DFT results

| Compound | System | Theory | Remark | Lower limit of log10 of the uptake rate on Ru(0001) over that on HfO2 (150 °C) | Lower limit of log10 of the uptake rate on Ru(0001) over that on HfO2 (250 °C) | Upper limit of log10 of the uptake rate on Ru(0001) over that on HfO2 (150 °C) | Upper limit of log10 of the uptake rate on Ru(0001) over that on HfO2 (250 °C) |
|---|---|---|---|---|---|---|---|
| bare Ru(0001) vs. a-HfO2 (6.7 OH/nm²) | initial uptake of tricarbonyl(trimethylenemethane)ruthenium after the inhibitor acetylacetone (enol) (100 Pa; a layer with a one-molecule gap in each cell wherever it stays), precursor at 10 Pa | transition-state theory on optB88-vdW//r2SCAN+rVV10 (no better than guessing on published processes) | r2SCAN+rVV10 missed its lab check on sticking probabilities; first steps on ideal surfaces, not a film's selectivity; one patch of a glass that a learned potential made; the limits are for a further step that takes 1 s or no time; this approach missed its lab check on selectivity; uptake on HfO2 may be too high; uptake on Ru(0001) is rough | 20.3 | 17.1 | 22.2 | 18.3 |